Computed values

r2SCAN+rVV10 with independent particles and G0W0's gap predicts that PtSc6Cl10 [P-1, no. 2] (gap: G0W0, wavelength: 589, thickness: 30) has a variation of the optical absorption onset with polarisation of 0.07 eV, an optical absorption coefficient α at 589 nm of 30.09 per μm, a photovoltaic efficiency limit for an absorber thickness of 30 nm of 18.9 % and an ε∞ (IPA) of 6.74. r2SCAN with independent particles and HSE06's gap gives NaCuO [Cmcm] a variation of the optical absorption onset with polarisation of 1.11 eV. r2SCAN with independent particles and HSE06's gap predicts that MgIn2Se4 [P-1, no. 2] (gap: HSE06, wavelength: 1550, thickness: 500) has a variation of the optical absorption onset with polarisation of 0.14 eV, an optical absorption coefficient α at 1550 nm of 0.00 per μm, a photovoltaic efficiency limit for an absorber thickness of 500 nm of 17.9 % and an ε∞ (IPA) of 6.18. PBEsol with independent particles and HSE06's gap gives LuAgMgS3 [R3m, no. 160] (gap: HSE06, wavelength: 589, thickness: 500) a variation of the optical absorption onset with polarisation of 0.02 eV, an optical absorption coefficient α at 589 nm of 0.00 per μm, a photovoltaic efficiency limit for an absorber thickness of 500 nm of 4.1 % and an ε∞ (IPA) of 6.62. r2SCAN with independent particles and G0W0's gap predicts that B2S3 [P1] (gap: G0W0, wavelength: 589, thickness: 500) has a variation of the optical absorption onset with polarisation of 0.17 eV, an optical absorption coefficient α at 589 nm of 0.00 per μm, an ε∞ (IPA) of 4.11 and a νd of 17.0. r2SCAN with independent particles and HSE06's gap gives Mo3Se2S4 [Amm2, no. 38] (gap: HSE06, wavelength: 589, thickness: 500) a variation of the optical absorption onset with polarisation of 0.92 eV, an optical absorption coefficient α at 589 nm of 13.15 per μm, a photovoltaic efficiency limit for an absorber thickness of 500 nm of 20.5 % and an ε∞ (IPA) of 10.28. r2SCAN with independent particles and G0W0's gap predicts that LiTaMoO6 [P21/c] (gap: G0W0, wavelength: 285, thickness: 500) has a variation of the optical absorption onset with polarisation of 0.13 eV, an optical absorption coefficient α at 285 nm of 25.73 per μm, a photovoltaic efficiency limit for an absorber thickness of 500 nm of 0.2 %, an ε∞ (IPA) of 5.50 and a νd of 16.8. r2SCAN+D4 with independent particles and HSE06's gap predicts that paraelectric SbSI has a variation of the optical absorption onset with polarisation of 0.12 eV.